Computed values

compound, symmetry, functional, share of sunlight that a flat surface absorbs [%], plasmonic quality −ε1/ε2 at 633 nm, reflectance at 633 nm [%], transmittance of daylight through a film 10 nm thick [%], contrast of the reflectance between polarisations at 633 nm [points], ratio of the second-greatest to the greatest of the three principal plasma energies
PdLi2Ge, "F-43m, No. 216", r2SCAN, 19, 5.66, 91, 70, 0, 1